Compound & Space group & System & experiment & Functional & Remark & Result \\
\hline
LiAl$_{5}$As$_{4}$Te$_{2}$ & Pmc2$_{1}$, orthorhombic & - & - & r²SCAN+rVV10 & - & enthalpy of formation -0.66 eV atom⁻¹ \\
Cu5HgV2O12 & Pnn2 & - & - & r²SCAN & the magnetic order is undecided & largest site-resolved magnetic moment 0.65 μB; saturation magnetization 0.00 T \\
Cd$_{2}$GeS$_{4}$(001) slab & I$\bar{4}$, tetragonal & - & - & r²SCAN & - & surface energy σ 0.51 J m⁻² \\
MgSiN$_{2}$ & Pmc2$_{1}$, orthorhombic & - & MgSiN2 (Pna21): band gap = 5.6 eV (X-ray emission and absorption) & HSE & - & computed bandgap 4.73 eV \\
Er$_{8}$BeAl$_{7}$O$_{24}$ & P1, triclinic & - & - & r²SCAN0 & 4f moments left out; the magnetic order is undecided & magnetization M 0.00 μB per atom \\
Ba$_{3}$TiO$_{5}$ & P4/ncc, tetragonal & K replacing Ba & - & r²SCAN, against HSE06's band edges & - & acceptor charge transition level referenced to the VBM 0.93 eV; depth of the defect's deepest level from the nearer band edge 0.93 eV \\
Sm$_{3}$AsS$_{3}$ & R3c, rhombohedral & - & - & HSE & 4f levels left out & computed min. direct gap 1.28 eV; computed band-gap energy (incl. SOC) 1.22 eV \\
Lu$_{4}$Hf$_{2}$C$_{5}$ & C2/m, monoclinic & - & - & r²SCAN & - & D$_{calc}$ 10.86 g/cm^3; formation energy with respect to competing phases 47 meV per atom; E$_{coh}$ 6.86 eV atom⁻¹; density of states at the Fermi energy 0.17 per eV per atom \\
GaBS$_{2}$(11$\bar{2}$0) slab & P6$_{3}$mc, hexagonal & - & - & r²SCAN+rVV10 & - & surface energy σ 0.70 J m⁻² \\
Pd5Cu2Ge & Pbam & (041) surface & - & r²SCAN & - & WF 4.90 eV \\
CsAlTe$_{2}$ & C2/c, monoclinic & - & - & r²SCAN+rVV10 & - & enthalpy of formation -1.00 eV atom⁻¹ \\
Cu$_{11}$O$_{12}$ & P$\bar{1}$, triclinic & - & - & r²SCAN+U+rVV10 & - & largest site-resolved magnetic moment 0.63 μB; saturation magnetization 0.00 T; unsigned degree of spin polarisation at E$_{F}$ 0.00 %; energy advantage of parallel spin alignment over the best alternative arrangement -31 meV per magnetic atom \\
UHfC2 & R-3m & - & - & r²SCAN & - & incompressibility 164 GPa \\
Pb$_{2}$Ac$_{2}$O$_{7}$ & Imma, orthorhombic & - & - & r²SCAN+rVV10 & - & modulus of elasticity in shear 57 GPa; Young's modulus 151 GPa \\
Ag$_{15}$Cd$_{8}$Ge$_{8}$BCSe$_{31}$ & P1, triclinic & - & - & HSEsol & - & magnetization M 0.00 μB per atom \\
Sc2W5B7 & Cmcm & - & - & r²SCAN & - & incompressibility 286 GPa \\
Pb$_{5}$La$_{2}$S$_{8}$(11$\bar{1}$) slab & C2/m, monoclinic & - & - & r²SCAN+rVV10 & - & surface energy σ 0.41 J m⁻² \\
Cs$_{2}$LiCuTe$_{2}$ & Ibam, orthorhombic & - & - & r²SCAN+rVV10 & - & computed bandgap 1.42 eV \\
Cu$_{4}$Mg$_{4}$NiO$_{9}$(20$\bar{1}$) slab & Cm, monoclinic & - & - & r²SCAN & - & surface energy σ 1.03 J m⁻² \\
BaCa$_{2}$O$_{3}$ & P$\bar{3}$m1, trigonal & - & - & r²SCAN, without spin-orbit coupling, over all directions & - & electron band mass 0.61 mₑ \\
TaNi$_{2}$Ru(140) slab & Ama2, orthorhombic & NM calculation & - & r²SCAN & - & WF 4.64 eV \\
ZrS$_{2}$ & C2/m, monoclinic & - & - & r²SCAN+rVV10 & - & magnetization M 0.00 μB per atom \\
Hf$_{3}$TaC$_{4}$ & C2/m, monoclinic & - & - & r²SCAN & - & enthalpy of formation -1.02 eV atom⁻¹ \\
Pt$_{2}$SbTe$_{3}$ & C2/m, monoclinic & - & - & r²SCAN & - & modulus of elasticity in shear 28 GPa; Young's modulus 71 GPa \\
K$_{4}$Mo$_{14}$N$_{21}$ & R3, rhombohedral & - & - & r²SCAN & - & incompressibility 134 GPa \\
Sr$_{2}$P & R$\bar{3}$m, rhombohedral & - & - & r²SCAN & - & enthalpy of formation -1.02 eV atom⁻¹ \\
Li$_{2}$BiTaO$_{6}$ & R3, rhombohedral & - & - & G₀W₀@r²SCAN & - & one-shot GW band gap 3.14 eV \\
PtTl & P6$_{3}$/mmc, hexagonal & - & - & r²SCAN & - & computed bandgap 0.00 eV \\
WRe$_{2}$Rh$_{3}$ & P2/c, monoclinic & - & - & r²SCAN & - & magnetization M 0.00 μB per atom \\
Hf$_{2}$B$_{2}$O$_{7}$ & Pnma, orthorhombic & - & - & HSE & - & computed bandgap 6.58 eV \\
Cs3HI2 & Amm2 & - & - & r²SCAN+rVV10, without spin-orbit coupling, averaged at 300 K, over all directions & - & ⟨m$_{h}$*⟩ 10.63 mₑ \\
CoNi$_{4}$Cu$_{11}$ & R3m, rhombohedral & - & - & r²SCAN & the magnetic order is undecided & largest site-resolved magnetic moment 2.00 μB; saturation magnetization 0.22 T; unsigned degree of spin polarisation at E$_{F}$ 38 %; energy advantage of parallel spin alignment over the best alternative arrangement 1 meV per magnetic atom \\